When Br6InNaRb2 in Fm-3m, no. 225 is calculated with r2SCAN+rVV10, the formation energy per atom is -1.58 eV per atom. When ilmenite-type zinc metagermanate is calculated with r2SCAN+rVV10, the formation energy per atom is -1.82 eV per atom. We ran r²SCAN on the (111) surface of BaPd2Zn2 in Fddd (remark: on (111), with the saddle 0.56 eV below the gas) and found that its r2SCAN E_act for surface dissociation of H2S (gas-phase initial state) is 0.00 eV. We ran r²SCAN on the (11-1) surface of ZnRuO4 in P2/c and found that its workfunction is 6.59 eV.